- Sn2PbGeSe8 in P2/m, shear strain of +4.5% between the [100] and [010] directions: rVV10 calculated band-gap energy 0.0 eV
- LaYPd2Ga2 in P-3m1, lattice parameters set to LaScPd2Ga2 values: HSE calculated band-gap energy 0.0 eV
- La2Y2O4TeSe in Amm2, biaxial ε∥ = -2%, (001) plane: LC-ωPBE calculated band-gap energy 7.4 eV
- InAl4BP6 in P3m1, lattice parameters set to InAl4BAs6 values: LDA+SOC calculated band-gap energy 0.2 eV
- Mg3CdS4 in P-43m, -1.5% uniaxial strain along [001]: GGA-PBEsol calculated band-gap energy 2.6 eV
- ScAgS2 in P3m1: HSE calculated band-gap energy 2.6 eV
- Ga2STe2 in Cc: MN12-SX calculated band-gap energy 2.3 eV
- InAl7As5Bi3 in R3m, lattice parameters set to InAl7As5Sb3 values: r²SCAN calculated band-gap energy 0.4 eV